Within DFT-r2SCAN, substitutional Sb on Si sites at the (131) twin boundary of C54-TiSi2 (substitutional on the Si sublattice, 0.5 Å from the grain-boundary plane, coverage 1 atom per 0.73 nm², cell with a shortest and c longest) (remark: not checked against measurements) is found to have an energy change on moving the solute from a substitutional site in bulk TiSi2 to the segregation site of 0.01 eV.